{"compound": "sapphire (Al₂O₃)", "system": "Hf-H pair (Hf_Al–Hᵢ), charge +1, spin 1/2, about C1 symmetry, nucleus: Al with 6 O at 1.89 to 1.93 Å and 1 H at 1.93 Å, 1.93 Å from the atom with the most spin", "method": "HSE06", "remark": "this charge is never the stable one; the isotropic part lacks core polarization", "aluminum-27 A-tensor principal value closest to zero [MHz]": -16.4, "²⁷Al principal hyperfine constant A_ii (middle in magnitude) [MHz]": -18.7, "largest-magnitude principal component of A(²⁷Al) [MHz]": -18.7}
{"compound": "wurtzite AlN", "space_group": "P6₃mc", "system": "Li-O pair (Li_Al–O_N), charge 0, spin 1/2, about Cs symmetry, nucleus: Al with 4 N at 1.87 to 1.89 Å, 1.89 Å from the atom with the most spin", "method": "HSE06", "remark": "the isotropic part lacks core polarization", "aluminum-27 A-tensor principal value closest to zero [MHz]": -24.1, "²⁷Al principal hyperfine constant A_ii (middle in magnitude) [MHz]": -27.5, "largest-magnitude principal component of A(²⁷Al) [MHz]": -28.4}